| Compound | Symmetry | System | Method | Remark | Isotropic ¹⁷⁷Hf hyperfine coupling a [MHz] | Axial ¹⁷⁷Hf hyperfine coupling b (A∥ = a + 2b) [MHz] |
|---|---|---|---|---|---|---|
| HfO₂ | Pca2₁ | carbon–vacancy complex (C_O–V_O), charge +1, spin 1/2, on the O site with 4 Hf at a mean 2.18 Å and the O site with 4 Hf at a mean 2.18 Å, about C1 symmetry, nucleus: Hf with 6 O at 2.06 to 2.34 Å and 1 C at 2.44 Å, 2.44 Å from the atom with the most spin | PBEsol on HSE06 geometries | this charge is never the stable one; the electron may be partly the host's own; the isotropic part lacks core polarization | 24.2 | 6.90 |
| HfZrO₄ | Pc | silicon–vacancy complex (Si_Hf–V_O), polar orthorhombic phase, Hf and Zr in alternate (001) planes, charge +1, spin 1/2, on the O site with 2 Hf and 2 Zr at a mean 2.19 Å, about C1 symmetry, nucleus: Hf with 7 O at 2.07 to 2.26 Å, 3.77 Å from the atom with the most spin | HSE06 | hardly checked against measurements for such a metal; this charge is never the stable one; the isotropic part lacks core polarization | 12.0 | 0.51 |